polar Pca2₁ ZrO₂ containing Sb on 12.5% of cation sites together with compensating O-site vacancies on 3.12% of O sites, zero stress, single Zr₂₈Sb₄O₆₂ SQS, homogeneous polarization switching via Pbcm, O ions crossing the cation planes by r2SCAN+rVV10 -> mean anion shift relative to the cation sublattice 0.796 Å, effective charge per anion over the polarisation reversal path -2.11 e
Si–N bond cleavage by HF together with H₃O⁺ in the silicon nitride cluster model Si(NH₂)F₂-N(SiH₃)₂ in aqueous solution, with 3 extra water molecules treated explicitly, 1 mol L⁻¹ preassembled etchant, via an associative pathway by PBE0-D3(BJ)/SMD//B3LYP-D4 (remark: this method missed its lab check; probably overstates the barrier, as another protonated group would leave first; ωB97M-V's Si-N barriers are far below those from measured etch rates) -> Δ‡G at 25 °C (greatest increase from the reactants or any preceding local minimum) 31.0 kJ/mol, log₁₀(k_TST/s⁻¹) per bond (25 °C, [preassociated etchant] = 1 M) 7.4
4H-carborundum, B_C–N_C center, 4H polytype, charge +1, spin 1/2, on the hexagonal site of C and the quasi-cubic site of C, about C1 symmetry, nucleus: C with 4 Si at 1.89 to 1.91 Å, 3.07 Å from the atom with the most spin by HSE06 -> isotropic HFCC for ¹³C 15.9 MHz, ¹³C anisotropic hyperfine parameter b (A∥ = a + 2b) 11.1 MHz, Voronoi atomic spin population ρ 0.101 electrons, s-projected spin magnetization within the atom's PAW sphere 0.004 electrons, p contribution to the site's PAW-sphere spin magnetisation 0.061 electrons
N2 adsorbed on bare α-Al2O3(0001), coverage 0.73 per nm², intact by r2SCAN+rVV10 -> d_min(N_ads-Al_surf) 2.12 Å, largest change in N-N bond length on adsorption -0.002 Å
wurtzite-phase ZnO(0001) ALD starting surface with 5.6 bridging hydroxyls (OH) per nm², reaction O-ZnEt* → O-ZnH* + CH2=CH2 (β-hydride elimination; following O-H* + ZnEt2 → O-ZnEt* + C2H6; the grafted Zn is bonded to one O and one OH of the surface), surface cell area 1.08 nm² by RPBE//r2SCAN+rVV10 (remark: not checked against measurements; the polar slab has an unscreened field) -> reaction energy including product desorption 1.08 eV, overall reaction energy to separated products, best site found 0.68 eV, reaction energy with products still adsorbed 1.05 eV, desorption energy E_des (gaseous product) 0.03 eV
SiO₂ (amorphous, dried, strained exposed Si, 1.4 free OH/nm²), BCl3 adsorbed, supercell area 1.45 nm², p_gas = 10 Pa by transition-state theory on r2SCAN+rVV10 (remark: not checked against measurements; one patch of a glass that a learned potential made; the slab has a lower form) -> log10 of the equilibrium fractional coverage by the intact molecule at 250 °C, ignoring reactions -7.8
[Fe(OH)(H₂O)₅]2+ (solvent: water), octahedral sextet, five unpaired electrons by B3LYP-D4/C-PCM with no outer waters -> highest harmonic vibrational frequency 3813 cm^-1
gas-phase reaction ZrEt(OMe)3 → ZrH(OMe)3 + C2H4 by PBE0-D3(BJ) -> size of the imaginary frequency along the reaction coordinate at the transition state 310 cm^-1, TS C-H bond distance (cleaving bond) 1.801 Å, TS Zr-C bond distance (cleaving bond) 2.550 Å, d(Zr-H) of the forming bond in the transition state 1.914 Å